First-principles data

Task: estimate the DFT-PBEsol result for the (110) surface of Pt2Pd3Cu (space group P4/mmm) (7.8 Å film).
Answer: DOS within ~0.2 eV of EF 1.471 states/eV per atom

Q: What does DFT-PBEsol give for rhombohedral Ca₄Ag₂ZnGa(11-20) (space group R-3m) (7.7 Å thick film) (remark: doubtful)?
A: The DOS within ~0.2 eV of EF is 0.844 states/eV per atom.